{"formula": "OH- and H-passivated Si(100)-(2×1) with one of each on every dimer and the OH groups lined up on a single side of the row", "case": "HfCl4 adsorbed on a full inhibitor layer of (dimethylamino)trimethylsilane (bound by SiMe3(NMe2) + H* → SiC3H9* + C2H7N; 3.4 per nm²), less one molecule per cell,, 1.18 nm² slab cell, gas phase at 10 Pa", "xc": "transition-state theory on ωB97M-V//r²SCAN+rVV10", "remark": "not checked against measurements; with estimated vibrations", "log10 of the equilibrium fractional coverage by the intact molecule at 250 °C, ignoring reactions": -2.5}
{"formula": "hydroxylated monoclinic ZrO2(-111), with 4.5 bridging OH per nm², carrying the product of Mo(PhEt)2 → Mo(PhEt)* + PhEt", "case": "H2 adsorbed, supercell area of 1.33 nm²", "xc": "transition-state theory on r²SCAN+rVV10", "remark": "not checked against measurements; the precursor's own reaction is doubtful", "k_B T² d ln k_des/dT for molecular desorption at 250 °C [eV]": 0.12, "lg(A/s⁻¹) for desorption of the undissociated molecule, T = 250 °C": 13.9, "log10 of the rate constant for non-dissociative desorption in s⁻¹ at 150 °C": 12.5, "log10 of the rate constant for non-dissociative desorption in s⁻¹ at 250 °C": 12.8, "log10 of the rate constant for non-dissociative desorption in s⁻¹ at 350 °C": 12.9, "log10 of the rate constant for non-dissociative desorption in s⁻¹ at 450 °C": 13.0}
{"formula": "bare TiN(100)", "case": "Mo(CO)6 adsorbed on a full inhibitor layer of benzenethiol (bound by PhSH → C6H5S* + ½ H2; 2.8 per nm²), 1.78 nm² cell", "xc": "transition-state theory on r²SCAN+rVV10", "remark": "not checked against measurements; its electronic state is in doubt; with estimated vibrations", "k_B T² d ln k_des/dT for molecular desorption at 250 °C [eV]": 0.40, "lg(A/s⁻¹) for desorption of the undissociated molecule, T = 250 °C": 16.4, "log10 of the rate constant for non-dissociative desorption in s⁻¹ at 150 °C": 11.6, "log10 of the rate constant for non-dissociative desorption in s⁻¹ at 250 °C": 12.5}
{"formula": "Cu₂O(100) with 5.6×10¹⁴ cm⁻² bridging OH (copper native oxide model)", "case": "reaction O-[C6H11]* + Ru(EtCp)2 → O-Ru(EtCp)* + [C6H11]EtCp (Ru(EtCp)2 = bis(ethylcyclopentadienyl)ruthenium) at a full inhibitor layer of 3-hexyne (bound by hexyne + H* → C6H11*; 2.8 per nm²), less one molecule per cell,, 1.43 nm² slab cell, gas phase at 10 Pa", "xc": "transition-state theory on optB88-vdW//r²SCAN+rVV10", "remark": "not checked against measurements; from a constrained structure, not a true saddle; with estimated vibrations", "log10[k(250 °C)/s⁻¹] for the adsorbed precursor state reacting": -23.7}